LaSc3S6 (P21/m) by HSE06 with spin–orbit coupling → thermopower S (undoped, T = 900 K) 2 uV/K
rhombohedral GeSb2Te4(0001) covered by monoclinic As2Te3(001) by r2SCAN+rVV10 with HSE06 band edges (remark: this method missed its lab check) → E_v(As2Te3) - E_v(GeSb2Te4) -0.05 eV, E_c(As2Te3) - E_c(GeSb2Te4) 0.40 eV
LuNi4Sn (No. 216) by r²SCAN → lowest plasmon energy 15.24 eV
bixbyite scandium oxide, Hf_Sc center, site 24d at 0.29 0 0.25, in the growth that favours it most by r2SCAN with HSE06 band edges → defect formation energy E^f for a mid-gap Fermi level -1.67 eV
ordered ferroelectric HZO, Co_i migration, charge state +3 by r²SCAN (remark: only the highest hops were relaxed with spin polarisation; At the saddle of hop 2, ⟨S²⟩ is above 1, so a quintet or higher spin is mixed in too; At the saddle of hop 2 the triplet is lower still, by 0.17 eV, so the defect may change its spin there; Yamaguchi's spin projection, with the triplet's ⟨S²⟩ of 2.10, would put the pure singlet at the saddle of hop 2 at roughly 3.5 eV; At the saddle of hop 3, ⟨S²⟩ is above 1, so a quintet or higher spin is mixed in too; At the saddle of hop 3 the triplet is lower still, by 0.09 eV, so the defect may change its spin there; Yamaguchi's spin projection, with the triplet's ⟨S²⟩ of 2.11, would put the pure singlet at the saddle of hop 3 at roughly 3.4 eV; At the saddle of hop 1, ⟨S²⟩ is above 1, so a quintet or higher spin is mixed in too; At the saddle of hop 1 the triplet is lower still, by 0.07 eV, so the defect may change its spin there; If the spin changes on the way, to 2 unpaired electrons, the barrier in r2SCAN in the smaller cell could be as low as 3.18 eV; If the spin changes on the way, to 4 unpaired electrons, the barrier in r2SCAN could be as low as 2.86 eV) → E_m (along [1 0 0] and possibly other directions) 3.32 eV
Au4Ba8Mg (No. 12) by r²SCAN → electronic density of states at the Fermi level N(E_F) 0.82 per eV per atom, unrenormalized Sommerfeld coefficient γ_0 25.1 mJ/(mol K²)
MoS8V4 (No. 194) by r²SCAN → rms atomic displacement of vanadium per Cartesian direction at 0 K 0.038 Å, rms atomic displacement of molybdenum per Cartesian direction at 0 K 0.035 Å, rms atomic displacement of sulfur per Cartesian direction at 0 K 0.046 Å
FeH5Zr2 (No. 130) by r2SCAN with spin–orbit coupling → magnetocrystalline anisotropy coefficient -0.26 MJ/m³, magnetic anisotropy ΔE -0.11 meV per magnetic atom
rhombohedral lanthanum aluminate, (V_O–V_O) defect complex by PBE0 → transition level ε(4+/2+) measured from the VBM 3.78 eV, transition level ε(2+/1+) measured from the VBM 4.04 eV, transition level ε(1+/0) measured from the VBM 4.33 eV
Ba2CaAuO6 (Fm-3m) by HSE06 → theoretical E_gap 0.17 eV
Ca2LaNbO6 (No. 7), W_Nb center by r2SCAN with HSE06 band edges → zero-phonon transition energy for hole capture by the q = 0 defect 4.08 eV
Ga5P3STe2 (No. 25) by r²SCAN → rms atomic displacement of gallium per Cartesian direction at 298 K 0.095 Å, rms atomic displacement of phosphorus per Cartesian direction at 298 K 0.086 Å, rms atomic displacement of tellurium per Cartesian direction at 298 K 0.096 Å, rms atomic displacement of sulfur per Cartesian direction at 298 K 0.114 Å
BaGe2O7Ti (No. 5) by r²SCAN → rms atomic displacement of barium per Cartesian direction at 0 K 0.036 Å, rms atomic displacement of titanium per Cartesian direction at 0 K 0.040 Å, rms atomic displacement of germanium per Cartesian direction at 0 K 0.035 Å, rms atomic displacement of oxygen per Cartesian direction at 0 K 0.059 Å
Ba3Ca2Ag2 (C2/m) by r²SCAN → EFG V_zz (Ca) 1.09 ×10²¹ V/m², asymmetry parameter of the electric field gradient at Ca 0.31, magnitude of C_Q(Ca) 1.08 MHz, max. NQR freq. (Ca) 0.229 MHz, EFG V_zz (Ag) -4.55 ×10²¹ V/m², asymmetry parameter of the electric field gradient at Ag 0.02
Br4CuI2 (No. 1) by r2SCAN+rVV10 shifted to the HSE06 gap → index of refraction at 589 nm 2.93
AgCdCuSe4Sn (No. 82) by HSE06 with spin–orbit coupling → thermopower S (undoped, T = 300 K) -719 uV/K, thermopower S (undoped, T = 600 K) -360 uV/K, thermopower S (undoped, T = 900 K) -232 uV/K
CuC6N2H4SCl (No. 46) by r2SCAN+rVV10 shifted to the HSE06 gap → α_direct at λ = 589 nm 14 per μm
AlIr2PdZn2Zr3 (No. 38), 193Ir Mössbauer spectrum by r²SCAN → quadrupole splitting ΔE_Q of Ir 5.78 mm/s, EFG V_zz (Ir) 37.3 ×10²¹ V/m², asymmetry parameter of the electric field gradient at Ir 0.15
GaLa3Rh (No. 12) by r²SCAN → EFG V_zz (Rh) 3.88 ×10²¹ V/m², asymmetry parameter of the electric field gradient at Rh 0.91, EFG V_zz (Ga) 6.25 ×10²¹ V/m², asymmetry parameter of the electric field gradient at Ga 0.30, magnitude of C_Q(Ga) 25.8 MHz, max. NQR freq. (Ga) 13.1 MHz
Ir2Sr2Zn3 (No. 12) by r²SCAN → magnitude of C_Q(Ir) 495 MHz, max. NQR freq. (Ir) 260 MHz
IrRuY2Zn (No. 44) by r²SCAN → EFG V_zz (Ir) -27.6 ×10²¹ V/m², asymmetry parameter of the electric field gradient at Ir 0.54, magnitude of C_Q(Ir) 546 MHz, max. NQR freq. (Ir) 286 MHz
CuMgO4V (No. 63) by GW (G0W0@r2SCAN) → theoretical E_gap 2.35 eV
AcSbOS2 (P4/nmm) by r2SCAN+rVV10 shifted to the HSE06 gap → index of refraction at 589 nm 2.61
Rb2MnSe3 (Cmcm) by r2SCAN with spin–orbit coupling → Mn orbital magnetic moment (spin quantization axis along b) 0.012 μB